[HSE06 on r²SCAN geometries] amorphous indium-zinc oxide (1:2 In:Zn), Zn atom (bonded to 4 O at 1.95 to 1.98 Å), pristine structure from quench run 2 (remark: such values missed their lab check; a learned potential made the glass): C_Q (e²qQ/h) of ⁶⁷Zn = 30.5 MHz
[r²SCAN-D4/SMD//B3LYP-D4] Si-Ge bond breaking by H2O, with assistance from HF, in the water-solvated Si(GeH3)(OH)2-GeH3 cluster model of SiGe, microsolvated by 3 additional H2O, c(etchant) = 1 mol/L, direct path without an adduct (remark: this method missed its lab check; ωB97M-V's barriers for Ge and SiGe are far above those from measured etch rates): effective activation Gibbs energy at 25 °C (maximum rise above the lowest preceding minimum, reactants included) = 73.0 kJ mol⁻¹, log10 k (Eyring, per bond, k in s⁻¹, 25 °C, 1 M etchant) = 0.0